Simulation summary

Pd3Cu7 in C2/m
functional: PBEsol
frequency of the lowest Γ-point optical mode (negative values denote imaginary frequencies): 80.19 1/cm